Calculated properties

Fe₃Ni₃Pt₂ (space group Fmmm, orthorhombic) | r2SCAN | lowest formation energy of an AB + BA antisite defect pair: -0.24 eV
Cr2Co21B6 (space group Fm-3m) | r2SCAN | shear modulus G: 93 GPa | elastic modulus (E): 243 GPa
Ag₈Ga₇SbTe₈S₈ (space group P1, triclinic) | HSEsol | net magnetization: 0.00 Bohr magnetons per atom
Sr4Ru4O11 (space group Pm) | r2SCAN | maximum on-site magnetic moment: 1.30 μB | magnetization: 0.39 T | abs(P(EF)): 95 % | ferromagnetic stabilization energy relative to the lowest competing magnetic order: 16 meV per magnetic atom